Calculated properties

Formula	Case	Theory	Remark	Ground-state q_Bader(N) [e]	N Bader charge (core-hole state, incl. hole charge) [e]
pristine AlN (10-10) facet	surface N atom (bonded to Al, and to C of the adsorbate; 1.9 Å above the adsorbate-free surface's top heavy atom) beside reacted W(CO)6 (split into C6O5W (on Al and N) and O (on Al)), θ = 1.08 nm⁻²	r2SCAN on r2SCAN+rVV10 geometries	other products may be lower	-1.60	-1.33